First-principles data

Q: What does DFT-HSE06 give for BiCa2I (P63/mmc)?
A: The computed direct band gap is 1.63 eV.

Q: What does DFT-r2SCAN give for MgMoO4·H2O (Fddd)?
A: The net magnetic moment μ is 0.0 μB per atom.

Task: estimate the vdW-DF3-opt2 result for SnGeO2 (Pc).
Answer: crystal density 5.22 g cm⁻³

Task: estimate the r2SCAN result for magnesium-doped CuAlO2 containing 50 mol% CuGaO2, with a dopant concentration of 10^19.9 cm⁻³, after growth in 10^−2 bar of hydrogen at 950 °C, copper share 1 and anion share 0.6 followed by annealing at 600 °C (remark: hydrogen from H2 or its compound with the anion, whichever gives it the lower chemical potential; in holes, at the solubility limit).
Answer: log₁₀(doping limit/cm⁻³) 20.99